First-principles data

With PBEsol, we obtain for the band of the Si-O stretch of OH bonded to Hf and Si (one mode per cell) at the reacting site after the step Hf-O-H* + ZnEt2 → Hf-O-ZnEt* + C2H6 (earlier: HfCl4 binds at O-H and loses Cl as HCl, then H2O replaces the grafted group's Cl with OH, releasing HCl (three times)) on (101) surface of α-cristobalite SiO₂ with 4.9 Q³ silanols/nm² (cell area 1.6 nm²) (remark: not checked against measurements; another conformer than in r2SCAN+rVV10; the product may have lower forms) an IR intensity per cell with the field normal to the surface of 32 km/mol. Calculations on the band of the symmetric N-H stretch of NH2 bonded to Si (2 modes per cell) at the reacting site before the step N-H* + HfCl4 → N-HfCl3* + HCl on a-Si₃N₄ with 4.3 NH₂ sites/nm² and 4.3 NH sites/nm² (cell area 1.2 nm²) with rev-vdW-DF2 (remark: not checked against measurements; one small patch, and a learned potential made the glass) yield an IR intensity per cell with the field normal to the surface of 4.0 km/mol. With PBEsol, we obtain for the band of the Si-H stretch of SiH bonded to three Si (one mode per cell) at the reacting site before the step O-H* + O-HfCl3* → (O)2HfCl2* + HCl (earlier: HfCl4 binds at O-H and loses Cl as HCl) on Si(100)-(2×1) surface made up of H–Si–Si–OH dimers with all OH groups on one side of the row (cell area 1.2 nm²) (remark: not checked against measurements) an IR intensity per cell with the field normal to the surface of 4.4 km/mol.